According to r²SCAN+rVV10, a surface Ga atom (bonded to 3 O, and to O of the adsorbate; 1.2 Å below the adsorbate-free surface's top heavy atom) beside reacted MeOH (split into CH3O (on Ga) and H (on O)) on a-InGaZnO4 functionalized with OH at 6.9 groups/nm² (coverage 0.86 × 10¹⁴ cm⁻²) (remark: one small patch, and a learned potential made the glass; the surface is metastable, as it has a lower form; other products may be lower) has a minimum Ga–O bond length of 1.82 angstrom, a Ga-O bond length (max) of 1.91 angstrom and a substrate–adsorbate bond distance d(Ga–O) of 1.84 angstrom.